Computed values

Q: What does PBEsol give for Ta2LiNaO6 [R3] (2 + 2 superlattice)?
A: The formation energy from the elements is -2.71 eV per atom.

Q: What does rSCAN give for CoNi3Ge2 [P4mm] (remark: doubtful: it includes the strain energy of another functional's geometry)?
A: The formation energy from the elements is -0.16 eV per atom.